First-principles data

Task: estimate the DFT (PBEsol) result for orthorhombic Mn3Si(001) (Pmmn) (film thickness 12.7 Å) (remark: doubtful).
Answer: total magnetic moment per atom 0.31 μB per atom

Task: estimate the hybrid DFT (HSE06) result for a (110) thin film of Mg2ZrTi (≈8 Å thick, Mg → Ag substitution at the outermost Mg sites).
Answer: total magnetic moment per atom 0.30 μB per atom

Task: estimate the DFT (PBEsol) result for tetragonal Rb3Mn2Br7 (I4/mmm) (remark: not the ground state).
Answer: total magnetic moment per atom 0.83 μB per atom

Q: What does WC give for the (10-10) surface of BaMnP2Se8 (P-3) (10.5 Å film)?
A: The total magnetic moment per atom is 0.25 μB per atom.

Q: What does HISS give for orthorhombic Fe3Al2 (Fdd2)?
A: The total magnetic moment per atom is 1.53 μB per atom.

Task: estimate the HISS result for monoclinic Ni2PtF8(110) (C2/m) (film thickness 10.8 Å) (remark: not the ground state).
Answer: total magnetic moment per atom 0.36 μB per atom

Task: estimate the DFT (r2SCAN) result for triclinic CuV2O6(110) (P-1) (film thickness 6.4 Å).
Answer: total magnetic moment per atom 0.11 μB per atom

Q: What does BEEF-vdW give for tetragonal Tb2BiO2(101) (I4/mmm) (film thickness 3.7 Å)?
A: The total magnetic moment per atom is 2.40 μB per atom.